compound; space group; system; method; surface energy [J/m2]
(101̄4) rhombohedral Ra₃PbO surface; R3̄; -; DFT-r2SCAN; 0.1
(101̄0) hexagonal Ta₃C₂N surface; P6₃/mmc; -; DFT-r2SCAN; 2.6
(131) orthorhombic Dy₄MgAl₃B₁₆ surface; Pmm2; -; DFT-r2SCAN; 2.1
(203) tetragonal Th₃RuAsO₅ surface; P4/nmm; -; DFT-r2SCAN; 1.2
(102) tetragonal Ag₂AuTaTe₄ surface; P4̄2m; -; r2SCAN+rVV10; 0.5
C49 HfSi2; Cmcm; (021) surface; DFT-r2SCAN; 1.4
rutile NbO2; P42/mnm; (210) surface; r2SCAN+rVV10; 1.5
(051) orthorhombic WRe₈Ir surface; Amm2; -; DFT-r2SCAN; 3.0
Pt2ZnGa2; P-3m1; (02-21) surface; DFT-r2SCAN; 1.2
(110) orthorhombic KBaCu₂Sb₂ surface; Pnnm; -; r2SCAN+rVV10; 0.7
Ca2LaTaO6; P21; (001) surface; DFT-r2SCAN; 1.2
(100) cubic Rh₂Ge surface; Fm3̄m; -; DFT-r2SCAN; 1.8